O vacancy with added 2 H near the interface of SiO2 on the polar faces of 4H-SiC (model 3), depth 0.8 Å from interface 1 into amorphous SiO2, 4H-SiC Si face (0001)
functional: HSE06
remark: one site in one model; not checked against measurements
binding energy (positive if bound) relative to 2 separate atoms of interstitial H 5.0 Å into the amorphous SiO2 (Fermi level at the VBM of 4H-SiC): 1.42 eV
binding energy (positive if bound) relative to 2 separate atoms of interstitial H 5.0 Å into the amorphous SiO2 (Fermi level at mid-gap of 4H-SiC): 2.81 eV
binding energy (positive if bound) relative to 2 separate atoms of interstitial H 5.0 Å into the amorphous SiO2 (Fermi level at the CBM of 4H-SiC): 1.67 eV